| Crystal | Space group | System | Theory | Remark | Work function [eV] |
|---|---|---|---|---|---|
| tetragonal Y$_2$La$_3$Mg(110) | No. 123 | t$_{film}$ = 10.3 Å | DFT (r2SCAN) | - | 2.9 |
| GaBNP | - | neutral missing gallium atom (VGa) in a sheet, simulation box of 32 atoms | SCAN+rVV10 | doubtful | 5.6 |